DFT results

MnCu14Sn (P4/mmm) by optB88-vdW (remark: doubtful: it includes the strain energy of another functional's geometry) -> ΔH$_f$ 0.07 eV atom⁻¹
TiCoSi (Pnma, no. 62), at 4 GPa by DFT-r2SCAN -> electronic density of states near the Fermi level (within about 0.4 eV) 0.701 states/eV per atom
GeSi$_7$C$_2$ (Imm2, no. 44), +1.5% shear strain between [010] and [001] by r2SCAN-L -> electronic density of states near the Fermi level (within about 0.2 eV) 0.053 states/eV per atom
Y$_3$Mn$_3$Zn$_2$N$_2$ (R$\bar{3}$m, no. 166) by PET-OMat-S (machine-learned potential) -> V/N 16.6 Å³ per atom